Task: estimate the PBEsol ΔSCF on r²SCAN geometries result for Bi on In's site in zinc-blende InP (F-43m) (charge 0, atom: P with 3 In at 2.54 to 2.55 Å and 1 Bi at 2.75 Å, 2.7 Å from the defect) (remark: such values missed their lab check, which had only other elements; one k-point can split like atoms by about 0.3 eV).
Answer: ΔE$_B$(P 2p) relative to the perfect crystal -0.24 eV